First-principles data

TiHfCN (space group Pmm2) | TM | DOS within ~0.4 eV of E_F: 0.279 states/eV per atom
Ru2CoAl2 (space group I4/mmm), (001) surface, 14.0 Å film | DFT (PBEsol) | surface energy: 1.41 J m-2
V3Au2 intermetallic (space group I4/mmm) | r2SCAN meta-GGA | ΔE_f: -0.10 eV atom⁻¹
Ga5AlN5As (space group P3), neutral Ga vacancy (site 3 of 3), 36-atom cell, from the pure elements | MACE-MPA-0+D3(BJ) (machine-learned potential) | E_form: 3.94 eV
Ag7Cu2 intermetallic (space group P-1), (1 0 0) facet, 19.2 Å film | DFT (PBEsol) (remark: doubtful: a label or description may not fit the structure that was computed) | work function Φ: 4.31 eV
BaBF5 (space group Pmn21), (100) surface, 9.9 Å film | HSE06 hybrid DFT | theoretical E_g (direct): 8.606 eV
hafnium rhodium arsenide (HfRhAs) (space group Pnma) | PET-OMAD-S (machine-learned potential) | volume per atom: 15.9 Å³ per atom
CaMg5La4 intermetallic (space group P4/mmm), (1 1 0) facet, 11.1 Å film | HSE06 hybrid DFT (remark: doubtful) | DOS within ~0.2 eV of E_F: 0.724 states/eV per atom
Ti2AlC MAX phase (space group P63/mmc), Mn substituting for Al, 25% Mn | DFT-LDA | DOS within ~0.4 eV of E_F: 0.537 states/eV per atom | spin polarization around the Fermi energy: -0.73 % | M_tot per cell: 2.8 Bohr magnetons | largest single-site spin moment (m_max): 3.010 Bohr magnetons
MgGa12 (space group Im-3), (001) surface, 3.9 Å film | mTASK | work function Φ: 3.96 eV
HfSn2GeO8 (space group Immm), neutral Ge-on-Sn antisite (Ge_Sn), 24-atom cell, from the pure elements | DFT (PBEsol) | E_form: 0.43 eV
Ir2NiGe4, (001) film, about 11 Å thick (on the ordered crystal's own axes) | HISS | theoretical band gap: 0.00 eV
indium tantalum oxide (InTaO4) (space group Pnc2), neutral Ta-on-In antisite (Ta_In), 24-atom cell | TASK | M_tot per cell: 2 Bohr magnetons | largest single-site spin moment (m_max): 0.859 Bohr magnetons
strontium molybdenum fluoride (SrMoF6) (space group Fm-3m), S atom occupying a F lattice site (S_F), 1 in 24 | HSE06 hybrid DFT | DOS within ~0.4 eV of E_F: 0.000 states/eV per atom | M_tot per cell: 7 Bohr magnetons | largest single-site spin moment (m_max): 1.284 Bohr magnetons
AgCu4Sn (space group F-43m) | r2SCAN meta-GGA | DOS within ~0.4 eV of E_F: 0.357 states/eV per atom
Sc3AuIn2 intermetallic (space group P4/mmm) | DFT (PBEsol) | DOS within ~0.2 eV of E_F: 0.821 states/eV per atom
aluminum niobium oxide (AlNbO4) (space group P2/c) | MACE-MPA-0+D3(BJ) (machine-learned potential) | ΔE_f: -2.94 eV atom⁻¹
mercury zinc telluride (Hg3Zn2Te5) (space group C2) | HSE06 hybrid DFT | shortest interatomic contact: 2.664 Å
Cu3Ga8Ge4 (space group C2) | r2SCAN meta-GGA | DOS within ~0.4 eV of E_F: 0.277 states/eV per atom | formation energy referenced to the P3121 phases of CuGe4 and CuGa4: -44.03 meV atom⁻¹
hafnium zirconium tantalum silicide (HfZrTaSi6) (space group P2), Nb atom occupying a Ta lattice site (Nb_Ta), 1 in 4 | DFT (PBEsol) | DOS within ~0.4 eV of E_F: 0.286 states/eV per atom
RbLiH2Br2Cl2 (space group C2) | TASK (remark: doubtful) | m_e*: 1.83 m_e
CaMg5La2 (space group C2/m), neutral La-on-Ca antisite, 32-atom cell, from the pure elements | optB88-vdW (remark: doubtful: it includes the strain energy of another functional's geometry) | E_form: 0.02 eV
Ga5PAs3Sb (space group R3m), (11-20) surface, 4.0 Å film | r2SCAN meta-GGA | surface energy: 0.51 J m-2
BaPdNiGa intermetallic (space group R3m), Zn atom occupying a Pd lattice site (Zn_Pd), 1 in 8 | optPBE-vdW | DOS within ~0.4 eV of E_F: 0.568 states/eV per atom